Computed values

bare monoclinic ZrO2(-111), surface Zr atom (bonded to 6 O, and to N of the adsorbate; 1.1 Å below the adsorbate-free surface's top heavy atom) beside intact adsorbed NH3, coverage 0.75 per nm²
functional: r2SCAN ΔSCF on r2SCAN+rVV10 geometries
remark: its lab check passed, but had no case like this; less sure for a transition metal in a compound
core-level Zr 3d5/2 binding-energy shift (relative to the substrate's own line): 0.19 eV
initial-state part of the Zr 3d5/2 shift (relative to the substrate's own line): 0.12 eV
final-state (screening) part of the Zr 3d5/2 shift (relative to the substrate's own line): 0.07 eV